formula, symmetry, method, result
orthorhombic BaI2, "Pnma, orthorhombic", HSE06@PBE, calculated lowest direct band-gap energy E_dir 4.415 eV
GaB4N3Sb2, "R3m, rhombohedral", PBE, electronic density of states near the Fermi level (within about 0.2 eV) 0.206 states/eV per atom